Calculated properties

Formula, Case, Method, Remark, ΔE_sub [eV]
triclinic copper tungstate, "point defect Ru_Cu, 1/4 substitution", vdW-DF-C09, not the ground state; doubtful: it includes the strain energy of another functional's geometry, -1.41